Calculations on Pnma PtSi(011) grown on Pnma Ni₂Si(100) with r2SCAN+rVV10 yield a work of separation of 3.13 J/m², a shortest distance across of 2.20 Å and a contact potential of 0.451 eV.

Calculations on Pm-3m YZn(110) on Fm-3m HfO2(110) with r2SCAN+rVV10 with HSE06 band edges (remark: this method failed a lab check: a barrier's change between two metals on one substrate) yield an electron barrier of 1.33 eV and a hole barrier of 4.10 eV.

With r²SCAN, we obtain for In₂Sc₄O₉ [P3̄c1] a net moment of 0.00 μB/atom.

With r2SCAN+rVV10 with HSE06 band edges, we obtain for the Fm3̄m Ni(110)/P3₁21 GeO₂(101̄1) interface (remark: this method failed a lab check: a barrier's change between two metals on one substrate) an electron barrier of 1.04 eV and a hole barrier of 4.39 eV.

Calculations on monolayer PdSe2 on Re(0001) with r2SCAN+rVV10 (remark: the sheet didn't stay whole) yield a unrelaxed work of separation of 4.00 J/m², a spacing of 2.10 Å, a work function of the contact of 5.04 eV and a change of vacuum level on adding the sheet of 0.186 eV.

Calculations on a Ga0.25In0.75As/Ga0.3125In0.6875As heterostructure, coherently strained to (001)-oriented Ga0.25In0.75As with HSE06 with spin–orbit coupling yield an electron barrier from the first layer into the second of 0.0148 eV, a hole barrier from the first layer into the second of -0.0261 eV, a calculated first layer's gap of 0.423 eV and a calculated second layer's gap of 0.412 eV.

With r2SCAN+rVV10, we obtain for Fd3̄m Si(111) grown on R3̄m Bi₂Te₃(0001) a shortest distance across of 2.74 Å.

Calculations on Ca(OH)2 on MoTeS with r2SCAN+rVV10 with HSE06 band edges yield an electron barrier from the lower sheet into the upper of 3.71 eV.

Calculations on R3̄m YOF(011̄2) grown on Fm3̄m LiBr(100), fit 2 with r2SCAN+rVV10 yield a work of separation of 0.475 J/m², a shortest distance across of 1.88 Å and an interface dipole of -1.03 eV.

Calculations on Ia3̄ La₂O₃(110) grown on P4̄m2 InGaAs₂(100) [zincblende (110)], fit 2 with r2SCAN+rVV10 yield a work of separation of 1.34 J/m², a shortest distance across of 1.88 Å and an interface dipole of -2.77 eV.

With r2SCAN+rVV10, we obtain for F4̄3m GaN(110) grown on R3̄m Sb₂Te₃(0001) a work of separation of 0.373 J/m², a shortest distance across of 3.00 Å and an interface dipole of 0.414 eV.

Calculations on Pm3̄m Cu₃Au(100) grown on Pnma TiSi(001) with r2SCAN+rVV10 yield a work of separation of 3.27 J/m², a shortest distance across of 2.22 Å and a contact potential of 0.599 eV.

With r2SCAN+rVV10 with HSE06 band edges, we obtain for R3̄c IrF₃(101̄4)/Pm3̄m BaSnO₃(110) a valence offset (film less substrate) of 1.79 eV and a conduction offset (film less substrate) of 2.44 eV.

Calculations on NiNaSbO₄ [P2/c] with r²SCAN yield an energy of formation of -1.56 eV/atom.

With r²SCAN, we obtain for Fe₄LuGe₂(0 1 0) [Pnnm] a work function of 3.62 eV.

With r2SCAN+rVV10 with HSE06 band edges, we obtain for the Im3̄m Nb(100)/Fm3̄m BaSe(100) interface (remark: this method failed a lab check: a barrier's change between two metals on one substrate) an electron barrier of 0.241 eV and a hole barrier of 2.43 eV.

Calculations on Sc₂SrTe₄ [Pnma] with r²SCAN yield a volume of 31.2 Å³/atom.

With r2SCAN+rVV10, we obtain for Cmcm HfSi2(010) on P63/mmc V2AlC(0001) a work of separation of 5.44 J/m², a shortest distance across of 2.47 Å and a contact potential of 0.471 eV.

With HSE06 with spin–orbit coupling, we obtain for a Ga₀.₁₈₇₅In₀.₈₁₂₅As/InP₀.₆₂₅As₀.₃₇₅ heterostructure, coherently strained to (001)-oriented GaSb an electron barrier from the first layer into the second of 0.273 eV, a hole barrier from the first layer into the second of 0.190 eV, a calculated first layer's gap of 0.221 eV and a calculated second layer's gap of 0.684 eV.

With r2SCAN+rVV10 with HSE06 band edges, we obtain for F4̄3m ZnTe(110)/F4̄3m NbRuSb(110) a valence offset (film less substrate) of -0.825 eV and a conduction offset (film less substrate) of 0.215 eV.

Calculations on Fm3̄m TiC(100) grown on I4/mmm ZrH₂(101) with r2SCAN+rVV10 yield a work of separation of 2.66 J/m², a shortest distance across of 1.98 Å and a contact potential of 0.714 eV.

Calculations on C2/c ZnSiO₃(100) grown on I4₁/amd NbBO₄(110), fit 2 with r2SCAN+rVV10 yield a work of separation of 0.345 J/m², a shortest distance across of 1.98 Å and an interface dipole of 1.28 eV.

With r2SCAN+rVV10 with HSE06 band edges, we obtain for P3̄m1 BaMg₂P₂(101̄1)/Fm3̄m GeTe(100), fit 3 a valence offset (film less substrate) of -0.902 eV and a conduction offset (film less substrate) of 0.573 eV.

Calculations on Pbcn Mo₂C(010) grown on P6₃/mmc Ru(0001) with r2SCAN+rVV10 yield a work of separation of 5.04 J/m² and a shortest distance across of 2.06 Å.